{"compound": "V2O2Se", "space_group": "I41md", "system": "at 1.5 GPa", "method": "PBEsol", "DOS near E_F (about ±0.2 eV) [states/eV per atom]": 0.850, "spin polarisation near the Fermi level [%]": 20.50, "maximum site-projected spin moment [μ_B]": 1.078}